formula, space group, functional, calculated gap between the highest occupied and lowest unoccupied levels [eV]
Y2GeI2, R-3m, PBE+rVV10L, 0.060